Calculations on ZnSb2O4 [Pbcn] with HSE06 yield a calculated Eg^dir of 3.50 eV. Calculations on Mg3Te2I2 [P-4m2] with HSE06 yield a calculated Eg^dir of 3.80 eV. Calculations on lithium hexafluoroplumbate(IV) [P4_2/mnm] with HSE06 yield a calculated Eg^dir of 5.40 eV. With HSE06, we obtain for CaPtH4 [I4/mcm] a calculated Eg^dir of 3.62 eV.